NaLaAu4O8 (I-4) by HSE06 → calculated band gap 3.19 eV
cinnabar-type mercury oxide by the RPA on formation and cohesion (on PBE's orbitals) → compound formation energy from RPA total energies -0.40 eV/atom, RPA cohesive energy 1.79 eV/atom; vs lab value: formation enthalpy = -90.5 kJ/mol, or -0.469 eV/atom (yellow, hexagonal); HgO (Pnma): cohesive energy = 401.32 kJ/mol, or 2.0797 eV per atom (enthalpy of atomisation at 298.15 K)
RbLiZnS2 (I-4m2) by HSE06 → calculated band gap 3.79 eV
Ca2VO4 (I41/acd) by r2SCAN+U → calculated direct gap Eg^dir 0.21 eV
double perovskite Cs₂NaYBr₆ by r2SCAN+rVV10 → magnetic moment 0.00 μB/atom
monoclinic CuFeF₄ (C2/m, monoclinic) by r2SCAN → maximum local magnetic moment 3.61 μB, magnetization 0.00 T, Fermi-level spin polarization magnitude 0.0 %, energy of the lowest non-ferromagnetic order relative to the ferromagnetic state -9 meV per magnetic atom
orthorhombic KFePdF₆ (Pmma, orthorhombic) by r2SCAN+U → enthalpy of formation -2.34 eV/atom
orthorhombic lead dihydroxide (Pb(OH)₂) (Fdd2, orthorhombic) by r2SCAN+rVV10 → mass per unit volume 6.39 g/cm³, decomposition energy (negative if stable) 37 meV/atom, cohesive energy 3.81 eV/atom; vs lab value: Pb(OH)2 (phase not stated): density = 5.69 g/cm³
monoclinic Cs₂CrOF₃ (P2₁/m, monoclinic) by r2SCAN+rVV10 → calculated direct gap Eg^dir 2.25 eV
tetragonal vanadium(IV) fluoride (VF₄) (I4₁md, tetragonal) by r2SCAN+U+rVV10 → enthalpy of formation -2.97 eV/atom; vs lab value: VF4 (P21/c): formation enthalpy = -1343 kJ/mol (298 K)
monoclinic (PH₃)(NH₃) (Cm, monoclinic) by r2SCAN+D4 → mass per unit volume 0.96 g/cm³
tetragonal NiRu₂B₂ (P4/mbm, tetragonal) by r2SCAN → bulk modulus B0 331 GPa
orthorhombic CaBe₂O₃ (Cmc2₁, orthorhombic) by r2SCAN0 → enthalpy of formation -3.05 eV/atom
monoclinic lithium tetraiodogallate (LiGaI₄) (P2₁/c, monoclinic) by r2SCAN+rVV10 → calculated direct gap Eg^dir 2.85 eV
orthorhombic W₃FeB₄ (Pmm2, orthorhombic) by r2SCAN → bulk modulus B0 322 GPa
orthorhombic SmFeN₂ (Cmcm, orthorhombic) by r2SCAN → volume 13.3 Å^3/atom